Simulation summary

* Bi12Rh4La (space group Im-3): r2SCAN+rVV10 modulus of elasticity in shear 31.7 GPa, E 84.1 GPa, Poisson's ratio 0.33, density ρ 11 g/cm^3, hydrostatic bulk modulus 81.4 GPa, A_U 0.64
* C12H16N6O10 (space group P-1): r2SCAN+rVV10 modulus of elasticity in shear 15.4 GPa, E 39.7 GPa, Poisson's ratio 0.29, density ρ 1.83 g/cm^3, hydrostatic bulk modulus 22.9 GPa, A_U 7.9